Relaxed structures from a DFT study of Se on As's site at the As core of the 30° Shockley partial in GaAs (F-43m)

They can include metastable forms and reference structures, such as a clean host or a free molecule. Learned potentials proposed many of the starting structures, and made any amorphous part.

The defect in the dipole's cell (As287Ga288Se, charge +1), relaxed in r2SCAN:
576
Lattice="21.4436 -19.6645 0.9696 20.3312 19.6645 -0.8532 0 0 16.0337" pbc="T T T"
As 12.495 9.411 -0.36
Ga 28.724 10.221 -0.287
As 17.199 6.134 -0.183
As 24.154 6.121 -0.152
Ga 26.46 6.934 -0.205
As 19.491 9.395 -0.163
As 26.428 9.386 -0.209
Ga 14.834 10.218 -0.233
Ga 21.809 10.207 -0.157
As 14.857 12.676 -0.205
Ga 24.116 13.475 -0.151
As 21.916 2.85 -0.071
Ga 17.273 3.686 -0.114
Ga 24.222 3.669 -0.098
Ga 19.524 6.943 -0.15
As 21.807 12.661 -0.123
Ga 17.19 13.488 -0.132
As 24.137 15.931 -0.076
Ga 22.031 0.399 0.046
As 17.252 15.943 -0.047
Ga 19.582 16.777 -0.02
As 12.981 -0.449 0.136
Ga 15.235 0.406 0.059
Ga 26.862 -2.858 0.236
Ga 12.987 -2.925 0.295
As 31.644 -3.586 0.394
Ga 10.729 -6.309 0.472
Ga 31.623 -6.066 0.494
As 10.756 -3.895 0.479
As 8.392 -7.008 0.596
Ga 6.099 -2.906 0.718
Ga 34 -2.807 0.861
As 6.141 -0.427 0.856
Ga 3.899 0.442 0.965
As 41.225 -0.424 1.098
Ga 38.934 0.411 1.159
As 4.214 2.886 1.203
As 34.163 -0.366 1.278
Ga 6.563 3.704 1.269
As 6.624 6.155 1.365
Ga 34.489 3.746 1.505
As 34.526 6.188 1.536
Ga 8.96 6.942 1.56
Ga 11.328 10.258 1.618
Se 11.448 2.795 1.688
As 32.19 2.993 1.675
As 13.682 6.132 1.725
Ga 29.91 6.993 1.672
As 29.892 9.433 1.694
As 9.576 -0.609 1.763
Ga 13.852 3.694 1.823
Ga 27.682 3.676 1.85
As 27.623 6.132 1.79
Ga 16.028 6.945 1.808
As 16 9.4 1.786
As 22.964 9.389 1.843
Ga 18.33 10.212 1.839
Ga 25.275 10.201 1.804
As 25.265 12.654 1.835
As 18.439 2.856 1.912
As 25.384 2.854 1.911
Ga 20.754 3.672 1.921
As 20.684 6.124 1.863
Ga 22.998 6.936 1.853
As 18.34 12.667 1.875
Ga 20.661 13.485 1.893
As 23.221 -0.42 2.049
As 30.043 -0.41 1.955
Ga 25.523 0.402 2.009
As 20.709 15.942 1.976
Ga 23.024 16.772 1.957
As 16.289 -0.421 2.119
Ga 11.793 0.293 2.106
Ga 18.588 0.407 2.073
As 18.729 -16.789 2.208
Ga 21.039 -15.956 2.175
As 21.044 -3.686 2.192
Ga 16.415 -2.877 2.221
Ga 23.357 -2.871 2.192
As 21.103 -13.502 2.25
Ga 16.496 -12.67 2.312
Ga 23.419 -12.681 2.26
As 16.501 -10.22 2.336
As 23.446 -10.226 2.288
Ga 18.809 -9.406 2.291
Ga 25.768 -9.41 2.331
As 18.789 -6.954 2.275
As 25.765 -6.955 2.305
Ga 21.1 -6.139 2.258
As 14.12 -3.706 2.312
As 28.052 -3.678 2.284
Ga 30.373 -2.821 2.32
Ga 14.156 -6.164 2.354
Ga 28.091 -6.133 2.377
Ga 9.56 -3.011 2.412
Ga 32.17 0.653 2.377
As 30.447 -10.252 2.483
Ga 11.876 -9.445 2.467
As 11.862 -7 2.497
As 32.794 -6.933 2.535
Ga 7.237 -6.202 2.615
As 7.254 -3.753 2.669
Ga 35.137 -6.149 2.757
As 35.191 -3.693 2.842
Ga 7.478 0.411 2.751
Ga 37.547 -2.89 2.937
As 2.833 -0.426 2.974
Ga 0.547 0.42 3.034
As 37.791 -0.437 3.145
Ga 35.507 0.365 3.243
As 7.796 2.825 3.248
As 35.616 2.855 3.46
As 10.172 6.073 3.581
Ga 33.379 6.987 3.561
As 12.496 9.408 3.649
Ga 10.14 3.598 3.665
Ga 31.085 3.845 3.689
As 31.05 6.26 3.679
Ga 12.501 6.939 3.712
Ga 28.738 10.22 3.718
As 28.842 2.859 3.842
As 17.195 6.128 3.83
Ga 26.468 6.946 3.8
As 19.493 9.394 3.845
As 26.433 9.398 3.797
Ga 14.831 10.223 3.779
As 14.848 12.683 3.806
As 14.946 2.845 3.875
As 21.921 2.853 3.936
Ga 17.278 3.677 3.901
Ga 24.224 3.67 3.909
As 24.162 6.124 3.855
Ga 19.521 6.941 3.86
Ga 21.812 10.21 3.851
As 21.818 12.666 3.884
Ga 17.181 13.489 3.882
Ga 24.132 13.485 3.856
As 24.181 15.945 3.929
Ga 22.067 0.403 4.044
Ga 28.915 0.379 3.98
As 17.234 15.943 3.973
Ga 19.562 16.774 3.994
As 19.772 -0.419 4.068
As 26.628 -0.423 4.058
Ga 15.082 0.397 4.096
As 22.182 -16.783 4.172
Ga 17.577 -15.964 4.23
Ga 24.507 -15.949 4.184
As 17.581 -3.692 4.222
As 24.531 -3.691 4.22
Ga 19.883 -2.871 4.187
As 12.755 -0.444 4.237
As 17.637 -13.505 4.299
As 24.578 -13.495 4.267
Ga 19.945 -12.683 4.263
Ga 26.904 -12.676 4.333
As 19.963 -10.226 4.292
As 26.946 -10.218 4.349
Ga 22.277 -9.409 4.289
As 15.328 -6.965 4.344
As 22.264 -6.955 4.271
Ga 17.632 -6.145 4.282
Ga 24.584 -6.143 4.295
Ga 12.945 -2.904 4.309
Ga 26.849 -2.866 4.253
As 13.049 -10.242 4.439
Ga 15.348 -9.415 4.352
As 29.297 -6.931 4.408
As 31.66 -3.584 4.399
Ga 29.28 -9.402 4.46
Ga 10.671 -6.148 4.489
Ga 31.629 -6.065 4.5
As 10.638 -3.663 4.504
As 8.384 -6.994 4.604
Ga 6.168 -2.907 4.722
As 6.414 -0.44 4.821
Ga 34.041 -2.845 4.854
Ga 4.086 0.416 4.936
Ga 32.257 0.648 4.86
As 41.153 -0.425 5.127
Ga 38.864 0.415 5.201
As 4.252 2.874 5.196
As 34.38 -0.433 5.274
Ga 6.595 3.685 5.261
As 6.644 6.143 5.361
Ga 34.51 3.751 5.484
As 34.534 6.192 5.544
As 32.228 2.973 5.638
Ga 8.983 6.929 5.556
Ga 11.328 10.26 5.626
As 11.395 2.78 5.717
As 13.683 6.12 5.741
Ga 29.904 7.002 5.71
As 29.889 9.44 5.714
Ga 13.731 3.663 5.83
Ga 27.673 3.681 5.828
As 27.618 6.137 5.799
Ga 16.019 6.942 5.818
As 16.001 9.398 5.792
Ga 18.33 10.21 5.846
Ga 25.272 10.194 5.814
As 25.257 12.645 5.849
As 30.244 -0.352 5.948
As 18.446 2.856 5.923
As 25.377 2.854 5.92
Ga 20.758 3.672 5.93
As 20.685 6.123 5.87
Ga 22.999 6.934 5.858
As 22.962 9.386 5.851
As 18.345 12.665 5.879
Ga 20.665 13.486 5.896
Ga 18.604 0.407 6.046
Ga 25.485 0.401 6.048
As 20.718 15.942 5.973
Ga 23.032 16.78 5.95
As 16.312 -0.425 6.072
As 23.194 -0.423 6.077
As 18.715 -16.787 6.221
Ga 21.028 -15.954 6.186
As 21.04 -3.687 6.207
Ga 16.416 -2.879 6.215
Ga 23.352 -2.873 6.205
As 21.098 -13.499 6.26
Ga 16.502 -12.667 6.318
Ga 23.414 -12.673 6.27
As 16.502 -10.217 6.349
As 23.447 -10.219 6.297
Ga 18.809 -9.405 6.303
Ga 25.771 -9.402 6.342
As 18.787 -6.953 6.29
As 25.774 -6.945 6.314
Ga 21.098 -6.139 6.27
As 14.124 -3.714 6.295
As 28.075 -3.659 6.288
Ga 30.402 -2.784 6.318
Ga 11.614 0.376 6.294
Ga 11.876 -9.448 6.442
As 11.865 -7.005 6.439
Ga 14.162 -6.169 6.35
Ga 28.102 -6.119 6.383
As 30.452 -10.261 6.484
As 32.79 -6.932 6.545
Ga 7.228 -6.218 6.634
Ga 9.522 -3.015 6.629
As 7.224 -3.776 6.715
Ga 35.131 -6.146 6.777
As 35.176 -3.689 6.878
As 2.87 -0.417 6.912
Ga 7.346 0.436 6.948
Ga 37.527 -2.878 6.957
Ga 0.579 0.421 6.989
As 37.707 -0.419 7.201
As 9.508 -0.62 7.261
Ga 35.411 0.443 7.334
As 7.755 2.855 7.285
As 35.599 2.901 7.48
Ga 10.137 3.612 7.627
As 10.155 6.087 7.602
Ga 33.371 6.991 7.567
Ga 31.086 3.726 7.675
As 31.07 6.179 7.677
Ga 12.488 6.943 7.712
As 12.495 9.412 7.657
Ga 28.724 10.22 7.73
As 28.814 2.883 7.84
As 17.2 6.135 7.836
Ga 26.46 6.934 7.812
As 26.427 9.385 7.807
Ga 14.832 10.219 7.785
As 14.857 12.678 7.811
Ga 29.002 0.439 7.913
As 14.951 2.853 7.859
As 21.916 2.851 7.948
Ga 17.267 3.686 7.903
Ga 24.222 3.669 7.92
As 24.153 6.121 7.865
Ga 19.523 6.944 7.867
As 19.492 9.395 7.854
Ga 21.809 10.207 7.859
As 21.806 12.661 7.894
Ga 17.19 13.489 7.885
Ga 24.116 13.475 7.866
As 24.136 15.93 7.94
As 26.701 -0.41 8.034
As 17.252 15.944 7.97
Ga 19.582 16.778 7.996
As 19.727 -0.416 8.087
Ga 15.217 0.414 8.076
Ga 22.03 0.399 8.065
As 22.193 -16.783 8.169
Ga 17.577 -15.959 8.246
Ga 24.519 -15.952 8.177
As 17.563 -3.687 8.234
As 24.541 -3.683 8.226
Ga 19.868 -2.868 8.198
As 12.972 -0.458 8.169
As 17.636 -13.501 8.31
As 24.584 -13.498 8.264
Ga 19.945 -12.681 8.274
Ga 26.915 -12.689 8.33
As 19.966 -10.225 8.301
Ga 22.28 -9.406 8.299
As 22.27 -6.952 8.28
Ga 17.619 -6.142 8.293
Ga 24.59 -6.137 8.301
Ga 12.986 -2.923 8.311
Ga 26.861 -2.857 8.253
As 13.027 -10.222 8.447
As 26.949 -10.227 8.354
Ga 15.336 -9.414 8.362
As 15.312 -6.961 8.357
As 29.294 -6.937 8.415
As 31.644 -3.586 8.411
Ga 29.281 -9.409 8.462
Ga 10.729 -6.311 8.489
Ga 31.623 -6.065 8.51
As 10.757 -3.899 8.497
As 8.392 -7.01 8.613
Ga 6.098 -2.904 8.735
Ga 34.001 -2.807 8.877
As 6.136 -0.427 8.874
Ga 3.898 0.444 8.981
As 41.224 -0.424 9.114
Ga 38.934 0.411 9.175
As 4.215 2.886 9.217
As 34.163 -0.366 9.295
Ga 6.57 3.694 9.277
As 6.631 6.149 9.381
Ga 34.489 3.746 9.522
As 34.525 6.188 9.553
Ga 8.973 6.939 9.565
Ga 11.327 10.261 9.632
As 11.428 2.81 9.69
As 32.19 2.993 9.692
As 13.691 6.135 9.738
Ga 29.909 6.992 9.689
As 29.891 9.433 9.711
As 9.58 -0.624 9.785
Ga 13.743 3.681 9.818
As 27.623 6.132 9.807
Ga 16.022 6.951 9.824
As 16.003 9.405 9.802
Ga 25.273 10.199 9.821
As 18.434 2.857 9.93
As 25.383 2.854 9.928
Ga 20.749 3.672 9.939
Ga 27.682 3.676 9.867
As 20.683 6.123 9.88
Ga 22.997 6.935 9.87
As 22.963 9.388 9.859
Ga 18.33 10.215 9.856
As 18.341 12.67 9.891
As 25.263 12.651 9.851
Ga 20.661 13.487 9.909
As 30.044 -0.41 9.971
Ga 25.523 0.401 10.027
As 20.709 15.943 9.993
Ga 23.024 16.773 9.973
As 16.279 -0.415 10.135
As 23.221 -0.42 10.067
Ga 11.761 0.396 10.097
Ga 18.579 0.409 10.09
As 18.729 -16.789 10.223
Ga 21.038 -15.956 10.188
As 21.044 -3.685 10.21
Ga 16.41 -2.869 10.238
Ga 23.357 -2.871 10.21
As 21.103 -13.502 10.266
Ga 16.496 -12.67 10.329
Ga 23.42 -12.681 10.274
As 23.446 -10.226 10.304
Ga 18.808 -9.406 10.308
Ga 25.769 -9.41 10.345
As 18.788 -6.953 10.293
As 25.766 -6.955 10.321
Ga 21.1 -6.138 10.275
As 14.117 -3.704 10.329
As 28.053 -3.679 10.3
Ga 30.374 -2.822 10.337
As 16.5 -10.219 10.354
Ga 14.155 -6.161 10.373
Ga 28.091 -6.133 10.391
Ga 9.554 -3.015 10.427
Ga 32.171 0.653 10.393
As 30.448 -10.253 10.496
Ga 11.876 -9.445 10.484
As 11.861 -7 10.514
As 32.794 -6.931 10.551
Ga 7.233 -6.205 10.631
As 7.249 -3.759 10.684
Ga 35.137 -6.147 10.774
Ga 7.491 0.412 10.758
As 35.192 -3.691 10.859
Ga 37.548 -2.889 10.953
As 2.831 -0.426 10.989
Ga 0.546 0.42 11.051
As 37.791 -0.436 11.162
Ga 35.508 0.366 11.26
As 7.787 2.828 11.267
As 35.617 2.855 11.476
Ga 10.153 3.599 11.599
As 10.161 6.08 11.602
Ga 33.379 6.987 11.578
Ga 31.085 3.845 11.706
As 31.05 6.26 11.697
Ga 12.491 6.942 11.709
As 12.495 9.412 11.664
Ga 28.737 10.22 11.735
As 17.193 6.128 11.843
Ga 26.467 6.945 11.817
As 26.433 9.397 11.814
Ga 14.83 10.225 11.793
As 14.848 12.685 11.823
As 14.927 2.855 11.865
As 28.843 2.859 11.859
Ga 17.257 3.675 11.913
Ga 24.222 3.67 11.927
As 24.161 6.123 11.872
Ga 19.518 6.941 11.876
As 19.492 9.394 11.861
Ga 21.811 10.209 11.868
As 21.817 12.666 11.901
Ga 17.181 13.49 11.898
Ga 24.131 13.484 11.873
As 24.18 15.944 11.945
Ga 28.915 0.379 11.997
As 21.918 2.853 11.953
As 17.235 15.944 11.991
Ga 19.562 16.775 12.011
As 19.769 -0.418 12.083
As 26.629 -0.423 12.074
Ga 15.059 0.411 12.108
Ga 22.064 0.403 12.061
As 22.178 -16.782 12.187
Ga 17.577 -15.964 12.247
Ga 24.501 -15.948 12.193
As 17.578 -3.69 12.237
As 24.531 -3.692 12.237
Ga 19.88 -2.87 12.204
As 12.732 -0.434 12.22
As 17.638 -13.505 12.315
As 24.577 -13.495 12.282
Ga 19.946 -12.683 12.279
Ga 26.904 -12.676 12.339
As 19.963 -10.227 12.309
Ga 22.278 -9.409 12.305
As 22.264 -6.956 12.288
Ga 17.63 -6.143 12.299
Ga 24.584 -6.144 12.311
Ga 12.938 -2.887 12.321
Ga 26.85 -2.867 12.269
As 26.946 -10.218 12.364
Ga 15.347 -9.413 12.37
As 15.326 -6.963 12.362
As 29.297 -6.928 12.423
As 31.661 -3.583 12.416
As 13.049 -10.241 12.456
Ga 29.278 -9.398 12.468
Ga 10.67 -6.148 12.505
Ga 31.629 -6.064 12.516
As 10.636 -3.665 12.518
As 8.383 -6.995 12.62
Ga 6.166 -2.908 12.735
As 6.411 -0.441 12.826
Ga 34.041 -2.845 12.87
Ga 32.257 0.648 12.877
Ga 4.083 0.415 12.951
As 41.153 -0.425 13.145
Ga 38.865 0.415 13.219
As 4.233 2.873 13.212
Ga 6.567 3.689 13.248
As 34.381 -0.432 13.291
As 6.635 6.146 13.374
Ga 34.511 3.751 13.501
Ga 8.967 6.953 13.547
As 34.534 6.192 13.561
Ga 11.329 10.261 13.639
As 11.394 2.778 13.711
As 32.229 2.973 13.655
As 13.682 6.123 13.744
Ga 29.904 7.002 13.727
As 29.89 9.44 13.731
Ga 13.728 3.668 13.828
Ga 27.673 3.681 13.845
As 27.618 6.137 13.815
Ga 16.019 6.943 13.829
As 16 9.398 13.807
Ga 25.272 10.195 13.83
As 18.439 2.856 13.935
As 25.377 2.854 13.937
Ga 20.753 3.672 13.946
As 20.684 6.123 13.886
Ga 22.998 6.934 13.875
As 22.962 9.386 13.867
Ga 18.33 10.21 13.862
As 25.258 12.645 13.866
As 18.345 12.665 13.895
Ga 20.665 13.486 13.913
As 30.245 -0.352 13.966
As 20.718 15.942 13.991
Ga 23.032 16.779 13.967
As 16.307 -0.423 14.077
As 23.194 -0.423 14.093
Ga 18.6 0.407 14.06
Ga 25.485 0.401 14.065
As 18.715 -16.787 14.238
Ga 21.028 -15.954 14.203
As 21.041 -3.687 14.223
Ga 16.413 -2.876 14.23
Ga 23.352 -2.873 14.222
As 21.098 -13.499 14.277
Ga 16.502 -12.668 14.335
Ga 23.414 -12.673 14.285
As 23.447 -10.219 14.313
Ga 18.81 -9.405 14.319
As 18.787 -6.953 14.306
As 25.774 -6.945 14.33
Ga 21.098 -6.14 14.287
As 14.119 -3.706 14.307
As 28.076 -3.659 14.305
Ga 30.402 -2.784 14.335
Ga 11.615 0.376 14.289
As 16.503 -10.218 14.366
Ga 25.771 -9.402 14.356
Ga 14.159 -6.163 14.367
Ga 28.102 -6.119 14.4
As 30.447 -10.244 14.501
Ga 11.876 -9.447 14.46
As 11.864 -7.003 14.456
As 32.79 -6.931 14.563
Ga 7.228 -6.218 14.649
Ga 9.523 -3.017 14.641
As 7.224 -3.774 14.73
Ga 35.132 -6.145 14.794
As 35.176 -3.688 14.895
As 2.871 -0.417 14.929
Ga 37.527 -2.878 14.975
Ga 0.579 0.421 15.008
Ga 7.346 0.418 14.952
As 37.707 -0.419 15.219
As 9.517 -0.616 15.272
As 7.706 2.851 15.291
Ga 35.411 0.443 15.351
As 35.6 2.901 15.498
Ga 10.03 3.696 15.464
As 10.146 6.131 15.614
Ga 33.371 6.991 15.584
Ga 31.087 3.726 15.692
As 31.07 6.179 15.694
Ga 12.501 6.942 15.714
Ga 29.002 0.439 15.93
As 14.949 2.843 15.861
As 28.815 2.883 15.856
As 19.728 -0.417 16.1
As 26.701 -0.411 16.05
As 22.19 -16.783 16.188
Ga 24.514 -15.951 16.197
As 17.563 -3.687 16.247
As 24.541 -3.684 16.243
Ga 19.869 -2.869 16.213
Ga 17.578 -15.959 16.264
As 17.637 -13.501 16.327
As 24.581 -13.497 16.283
Ga 19.946 -12.681 16.291
Ga 26.909 -12.686 16.342
As 19.967 -10.225 16.318
Ga 22.281 -9.407 16.315
As 22.27 -6.953 16.296
Ga 17.619 -6.143 16.308
Ga 24.59 -6.138 16.318
As 26.947 -10.225 16.371
Ga 15.336 -9.414 16.378
As 15.312 -6.96 16.371
As 29.293 -6.934 16.434
As 13.028 -10.222 16.464
Ga 29.277 -9.405 16.481
